Computed values

NaAl4W3Re4O27 (space group Pc) was studied in r²SCAN, where its E_f equals -2.31 eV/atom.

Within r2SCAN+U, NdCrTeO6 (space group P-31c) is found to have an E_f of -2.37 eV/atom.

Within r2SCAN+rVV10, ZrTc2Zn (space group Fm-3m) is found to have an E_f of 0.06 eV/atom.

LiCu12Al16 (space group I-43m) was studied in r²SCAN, where its E_f equals -0.14 eV/atom.

Within r2SCAN+rVV10, CsLiBe2I3Br3 (space group P1) is found to have an E_f of -1.25 eV/atom.

MoO3 (space group P21) was studied in r2SCAN+U, where its E_f equals -1.89 eV/atom. As measured, MoO3 (orthorhombic MoO3 type, Pnma) has a formation enthalpy of -180.3 kcal/mol, or -1.955 eV/atom (298 K).

ThAl4C4 (space group I4/m) was studied in r²SCAN, where its E_f equals -0.33 eV/atom.

Within r²SCAN, Na3LiMg4Al2(PO4)6 (space group Cc) is found to have an E_f of -2.72 eV/atom.